First-principles data

With r²SCAN+D3(BJ), we obtain for NbOBrI$_{2}$ (space group C2/m, #12) (under biaxial strain of -0.5% in the (010) plane) a calculated band gap of 0.88 eV.
Calculations on C$_{6}$H$_{8}$N$_{3}$O$_{5}$Re (space group P$\bar{1}$, #2) with r²SCAN+D3(BJ) (remark: doubtful) yield an electron effective mass m* of 6.90 m_0.
With PBEsol, we obtain for ordered Sn$_{0.25}$Si$_{0.75}$O$_{2}$ (space group Immm, #71) (uniaxial strain ε = -0.75% along [100]) a volume per atom of 8.9 A^3/atom.
Calculations on InAlTeS$_{5}$ (space group P1, #1) with PBEsol yield a calculated smallest direct gap of 1.707 eV.
Calculations on Bi4P3Se (space group Pm) with r2SCAN yield a density of electronic states g(E) within roughly 0.2 eV on either side of the Fermi level of 0.346 states/eV per atom.
With PBEsol, we obtain for a sheet of Sb4S3Se3 (+1% biaxial strain in its plane) (remark: doubtful) an electron affinity (EA) of 4.64 eV.
Calculations on SnSe (space group P6$_{3}$/mmc, #194) with PBEsol yield a density of electronic states g(E) within roughly 0.2 eV on either side of the Fermi level of 0.206 states/eV per atom and a Fermi-surface average of v$_{F}$ of 6.710 10⁵ m/s.
Calculations on Co$_{2}$SrO$_{3}$ (space group Cmmm, #65) with HSE06 (remark: doubtful) yield a calculated band gap of 1.95 eV.
Calculations on TaYO$_{4}$ (space group Cmc2$_{1}$, #36) (uniaxial strain ε = +1.5% along [001]) with r2SCAN yield an E$_{strain}$ of 1.835 meV per atom and a uniaxial tensile stress (negative in compression) of 3.107 GPa.
With rVV10, we obtain for TaSe$_{2}$ (space group R$\bar{3}$m, #166) a density of electronic states g(E) within roughly 0.2 eV on either side of the Fermi level of 0.570 states/eV per atom, a Voigt–Reuss–Hill shear modulus of 22.98 GPa, an E$_{Hill}$ of 58.33 GPa, an elastic constant C$_{11}$ of 122.4 GPa, an elastic constant C$_{12}$ of 23.92 GPa and an elastic constant C$_{13}$ of 15.48 GPa.
With PBEsol, we obtain for ScYSb (space group P4/nmm, #129) a lowest Γ-point phonon frequency excluding acoustic modes (imaginary reported as negative) of 83.59 1/cm.
With HSE06, we obtain for CoMoTaTi (space group F$\bar{4}$3m, #216) a density of electronic states g(E) within roughly 0.2 eV on either side of the Fermi level of 0.302 states/eV per atom, a Fermi-surface average of v$_{F}$ of 3.233 10⁵ m/s, a Voigt–Reuss–Hill shear modulus of 109.7 GPa, an E$_{Hill}$ of 281.4 GPa, an elastic constant C$_{11}$ of 423.0 GPa and an elastic constant C$_{12}$ of 112.7 GPa.
With r2SCAN, we obtain for Ga$_{4}$Al$_{3}$N$_{4}$P$_{3}$ (space group Imm2, #44) an a of 3.481 Å, a lattice parameter b of 3.483 Å, a c-axis lattice parameter of 33.76 Å, a ρ$_{calc}$ of 4.128 g/cm^3 and an average nearest-neighbor distance of 2.084 Å.
Calculations on SnZrPb$_{2}$O$_{6}$ (space group P4mm, #99) (cell parameters taken from Pb$_{2}$ZrTiO$_{6}$) with PBEsol yield an average nearest-neighbor distance of 2.111 Å and an average distance from the Sn site to the atoms in its nearest-neighbour shell of 1.977 Å.
Calculations on Zn$_{2}$GeO$_{4}$ (space group R$\bar{3}$, #148) (uniaxial strain ε = -3% along [0001]) with PET-OMAD-S+D3(BJ) (machine-learned potential) yield a lowest Γ-point phonon frequency excluding acoustic modes (imaginary reported as negative) of 58.77 1/cm.
With HSE06, we obtain for chalcopyrite CuBSe$_{2}$ (under biaxial strain of -3% in the (001) plane) a calculated smallest direct gap of 2.685 eV, a median optical excitation energy of 6.338 eV, an E$_{strain}$ of 14.51 meV per atom and an average in-plane stress (σ$_{xx}$ + σ$_{yy}$)/2 (tensile > 0) of -4.521 GPa.
With GAM, we obtain for YMnNiGe2 (space group I-4m2) a calculated band gap of 0.00 eV.
Calculations on Nb6MoMn (space group Pmmm) with MACE-MPA-0 (machine-learned potential) yield a volume per atom of 17.0 A^3/atom.
Calculations on AlNb$_{2}$N (space group P6$_{3}$/mmc, #194) (under biaxial strain of -1.2% in the (10$\bar{1}$0) plane) with HSE06 yield a calculated band gap of 0.00 eV.
With GLLB-SC, we obtain for COSe (space group R3m) (+3% biaxial strain in the (10-10) plane) (remark: doubtful) a directionally averaged hole effective mass (harmonic mean) of 2.959 m_0.
Calculations on AlSr$_{2}$BaO$_{4}$F (space group I4/mcm, #140) with PBEsol yield a volume per atom of 14.5 A^3/atom.
With LDA, we obtain for Zn$_{3}$Se$_{2}$Te (space group P3m1, #156) a volume per atom of 23.4 A^3/atom.
With r2SCAN, we obtain for ordered Cd$_{0.5}$Zn$_{2.5}$Ga$_{2}$ (space group R$\bar{3}$m, #166) a calculated band gap of 0.00 eV.
With SCAN+rVV10, we obtain for In3P2As (space group P-4m2) (P-4m2 order with 22% unlike pairs) (remark: doubtful: it includes the strain energy of another functional's geometry) an E$_{f}$ of -0.30 eV/atom.